Simulation summary

We ran r2SCAN+rVV10 on a free-standing Hf0.5Zr0.5O2 slab (parent phase: polar orthorhombic Pca21, orientation: (001), cation layers: 6) (P_s along c, interleaved Hf and Zr atomic layers, each surface carrying 4 H2O and the positive one donating 1 H⁺ to the negative one, counts per 26 Å² cell) (remark: not checked against measurements; rough, as the bare film leaves this phase) and found that its energy change from the bare film (per cell, taking up H2O, negative if favorable) is -9.850 eV. We ran LDA on r2SCAN+rVV10 geometries on a free-standing (111) film of 3 cation layers cut from polar orthorhombic (Pca21) ZrO2 (polar axis c, with 4 H2O taken up on each face per 46 Å² cell) (remark: the same calculation in r2SCAN+rVV10 missed its lab check; includes the effect of the field from its faces' net charge) and found that its energy change from the bare film (per H2O taken up, negative if favorable) is -1.514 eV. We ran PBEsol on r2SCAN+rVV10 geometries on an isolated slab with 8 metal-atom layers built from bulk P42/nmc HfO2 in the (100) orientation (indexing cell 3.6 Å × 3.6 Å × 5.2 Å, H2O uptake of 1 per 37 Å² per side) (remark: the same calculation in r2SCAN+rVV10 missed its lab check; it may have no barrier to the lower form; rough, as the bare film leaves this phase; only metastable) and found that its energy change from the bare film (per H2O taken up, negative if favorable) is -1.303 eV.